Simulation summary

triclinic Ca2Hf5O12 in P1; an independent-particle absorption spectrum (r²SCAN, shifted to HSE06's gap); calculated height of the onset of absorption above the band gap 0.14 eV; birefringence at 589 nm 0.045; refractive index at 589 nm 2.01